DFT results

amorphous In-Ga-Zn oxide (In:Ga:Zn = 4:1:1), O atom (bonded to 3 In; 3.09 Å from the defect) at an O vacancy holding two H (charge 0; as two H on metals; the missing O was bonded to 3 In and 1 Zn; nearest metals In at 2.1 Å, In at 2.1 Å, In at 2.1 Å, In at 3.3 Å and In at 3.8 Å)
functional: r²SCAN
remark: such values missed their lab check; a learned potential made the glass; includes a lasting rearrangement of the glass
quadrupole coupling C_Q of ¹⁷O: 2.66 MHz
field-gradient asymmetry η: 0.70

InGaZnO4 quenched into the amorphous state at 3 K ps⁻¹, O atom (bonded to 1 In, 1 Ga and 1 Zn; 2.86 Å from the defect) at an O vacancy holding one H (charge -1; as H on metal; the missing O was bonded to 1 In, 1 Ga and 2 Zn; nearest metals Ga at 1.7 Å, Zn at 1.9 Å, In at 2.4 Å, Zn at 2.5 Å and Ga at 3.5 Å)
functional: HSE06 on r2SCAN geometries
remark: such values missed their lab check; a learned potential made the glass; it may ionize in a larger cell; metals trap two of the electrons, and in HSE06 such forms are almost never as stable as charge +1
quadrupole coupling C_Q of ¹⁷O: 4.86 MHz

indium gallium oxide (amorphous, 1 In per 2 Ga), O atom (bonded to 3 Ga; 3.01 Å from the defect) at an O vacancy holding two H (charge +2; as one H on metal and a hydroxyl; the missing O was bonded to 4 Ga; nearest metals Ga at 1.8 Å, Ga at 2.0 Å, Ga at 2.2 Å, Ga at 2.2 Å and Ga at 3.3 Å)
functional: r²SCAN
remark: such values missed their lab check; a learned potential made the glass
quadrupole coupling C_Q of ¹⁷O: -6.02 MHz
field-gradient asymmetry η: 0.79

indium gallium oxide (amorphous, 1 In per 1 Ga), O atom (bonded to 1 In and 2 Ga; 3.32 Å from the defect) (the higher in coupling of 2 such) at an O vacancy (charge +2; the missing O was bonded to 2 In and 1 Ga; nearest metals In at 2.1 Å, In at 2.7 Å, Ga at 3.0 Å, Ga at 3.1 Å and Ga at 3.2 Å)
functional: LAK on r2SCAN geometries
remark: such values missed their lab check; a learned potential made the glass; includes a lasting rearrangement of the glass
quadrupole coupling C_Q of ¹⁷O: 5.16 MHz

a-In–Ga–Zn–O with cation ratio In:Ga:Zn = 2:1:1, O atom (bonded to 2 In and 1 Zn; 3.77 Å from the defect) at interstitial H (charge -1; as a hydroxyl; nearest metals Zn at 2.3 Å, In at 2.6 Å, In at 2.7 Å, In at 3.0 Å and In at 3.0 Å)
functional: LAK on r2SCAN geometries
remark: such values missed their lab check; a learned potential made the glass; it may ionize in a larger cell; metals trap two of the electrons, and in HSE06 such forms are almost never as stable as charge +1
quadrupole coupling C_Q of ¹⁷O: 4.23 MHz

non-crystalline Ga2O3, O atom (bonded to 3 Ga; 2.50 Å from the defect) at an O vacancy holding one H (charge -1; as H on metal; the missing O was bonded to 4 Ga; nearest metals Ga at 1.2 Å, Ga at 1.5 Å, Ga at 3.2 Å, Ga at 3.4 Å and Ga at 3.4 Å)
functional: LAK on r2SCAN geometries
remark: such values missed their lab check; a learned potential made the glass; metals trap two of the electrons, and in HSE06 such forms are almost never as stable as charge +1
quadrupole coupling C_Q of ¹⁷O: 5.48 MHz

a-In–Ga–Zn–O with cation ratio In:Ga:Zn = 1:3:6, O atom (bonded to 1 In, 1 Ga and 2 Zn at 1.93 to 2.12 Å), defect-free, quenched sample 4
functional: LAK on r2SCAN geometries
remark: such values missed their lab check; a learned potential made the glass
quadrupole coupling C_Q of ¹⁷O: -1.61 MHz

amorphous In-Ga-Zn oxide (In:Ga:Zn = 10:1:1), O atom (bonded to 4 In at 2.09 to 2.26 Å), defect-free, quenched sample 1
functional: r²SCAN
remark: such values missed their lab check; a learned potential made the glass
quadrupole coupling C_Q of ¹⁷O: -2.06 MHz
field-gradient asymmetry η: 0.28

a-In–Ga–Zn–O with cation ratio In:Ga:Zn = 1:2:1, O atom (bonded to 2 Ga and 1 Zn; 3.48 Å from the defect) at interstitial H (charge -1; as a hydroxyl; nearest metals Zn at 2.3 Å, Zn at 2.4 Å, Ga at 2.5 Å, In at 2.7 Å and In at 3.0 Å)
functional: HSE06 on r2SCAN geometries
remark: such values missed their lab check; a learned potential made the glass; metals trap two of the electrons, and in HSE06 such forms are almost never as stable as charge +1
quadrupole coupling C_Q of ¹⁷O: 5.43 MHz

a-In–Ga–Zn–O with cation ratio In:Ga:Zn = 4:2:3, O atom (bonded to 2 In and 1 Ga at 1.86 to 2.10 Å), defect-free, quenched sample 6
functional: r²SCAN
remark: such values missed their lab check; a learned potential made the glass
quadrupole coupling C_Q of ¹⁷O: 4.64 MHz
field-gradient asymmetry η: 0.64

amorphous Ga-Zn oxide (Ga:Zn = 5:1), O atom (bonded to 3 Ga; to 4 Ga without the defect; 2.26 Å from the defect) at an O vacancy holding two H (charge 0; as two H on metals; the missing O was bonded to 2 Ga and 2 Zn; nearest metals Zn at 1.8 Å, Ga at 2.0 Å, Ga at 2.1 Å, Zn at 2.3 Å and Ga at 3.3 Å)
functional: HSE06 on r2SCAN geometries
remark: such values missed their lab check; a learned potential made the glass
quadrupole coupling C_Q of ¹⁷O: 5.46 MHz

gallium zinc oxide (amorphous, 1 Ga per 2 Zn), O atom (bonded to 1 Ga and 3 Zn; 3.18 Å from the defect) at an O vacancy holding one H (charge -1; as H on metal; the missing O was bonded to 2 Ga and 2 Zn; nearest metals Ga at 1.8 Å, Zn at 2.6 Å, Zn at 2.8 Å, Zn at 3.3 Å and Zn at 3.4 Å)
functional: LAK on r2SCAN geometries
remark: such values missed their lab check; a learned potential made the glass; metals trap two of the electrons, and in HSE06 such forms are almost never as stable as charge +1; includes a lasting rearrangement of the glass
quadrupole coupling C_Q of ¹⁷O: 2.31 MHz

indium zinc oxide (amorphous, 5 In per 1 Zn), O atom (bonded to 4 In; 3.84 Å from the defect) at an O vacancy holding one H (charge +1; as H on metal; the missing O was bonded to 4 In; nearest metals In at 2.2 Å, In at 2.3 Å, In at 2.5 Å, In at 2.7 Å and Zn at 2.9 Å)
functional: LAK on r2SCAN geometries
remark: such values missed their lab check; a learned potential made the glass
quadrupole coupling C_Q of ¹⁷O: 2.10 MHz

amorphous In-Ga oxide (In:Ga = 2:1), O atom (bonded to 2 In and 1 Ga at 1.84 to 2.13 Å), defect-free, quenched sample 2
functional: LAK on r2SCAN geometries
remark: such values missed their lab check; a learned potential made the glass
quadrupole coupling C_Q of ¹⁷O: 3.40 MHz

indium zinc oxide (amorphous, 1 In per 3 Zn), O atom (neighbours Zn at 1.95 Å (which has 4 O), Zn at 2.00 Å (4 O), Zn at 2.02 Å (4 O), Zn at 2.12 Å (3 O); 3.7 Å from the defect) at an O vacancy (charge 0; the missing O was bonded to 2 In and 2 Zn; nearest metals In at 1.4 Å, Zn at 2.1 Å, In at 2.7 Å, Zn at 3.2 Å and Zn at 3.3 Å)
functional: LAK on r2SCAN geometries
remark: such values missed their lab check; a learned potential made the glass; includes a lasting rearrangement of the glass
quadrupole coupling C_Q of ¹⁷O: 1.45 MHz
field-gradient asymmetry η: 0.85

a-In–Ga–Zn–O with cation ratio In:Ga:Zn = 3:1:2, O atom (bonded to 2 In and 2 Zn at 1.89 to 2.40 Å), defect-free, quenched sample 7
functional: HSE06 on r2SCAN geometries
remark: such values missed their lab check; a learned potential made the glass
quadrupole coupling C_Q of ¹⁷O: -2.40 MHz